Ni2Ag3 (space group C2/m) | DFT (PBEsol) | energy of formation 0.19 eV per atom
Pt3Cu (space group Pmmm), (110) surface, 9.0 Å film | DFT (PBE) | surface energy 1.39 J/m²
ordered Ta0.5Nb0.5STe (space group P-6m2) | DFT (PBE) | density of states within about 0.4 eV of the Fermi level 0.738 states/eV per atom
SnGe5C6 (space group P31m) | DFT-LDA | bulk modulus 188 GPa